DFT results

With DD-PBE0 on HSE06 geometries, we obtain for a B-on-N antisite defect in h-BN (P63/mmc) (at the measured lattice, charge +1, spin 1/2, about C1 symmetry, nucleus: B with 3 N at 1.44 to 1.47 Å, 4.14 Å from the atom with the most spin) (remark: the state is in doubt) an isotropic hyperfine parameter a for ¹¹B of 8.19 MHz, an axial part b of the boron-11 hyperfine tensor (where A∥ = a + 2b) of 1.49 MHz, a ¹¹B quadrupolar coupling constant CQ of 3.64 MHz and a Voronoi atomic spin population ρ of 0.010 electrons.
Calculations on the complex formed by Mg on a lattice site and B on a lattice site in cubic diamond (C) (charge +1, spin 1, about C3v symmetry, nucleus: B with 3 C at 1.53 Å and 1 Mg at 1.87 Å, part of the defect, 3.26 Å from the atom with the most spin) with r²SCAN on HSE06 geometries (remark: in a test radical the isotropic part was over 25% off the all-electron value) yield an isotropic hyperfine parameter a for ¹¹B of -5.35 MHz and an axial part b of the boron-11 hyperfine tensor (where A∥ = a + 2b) of 0.12 MHz.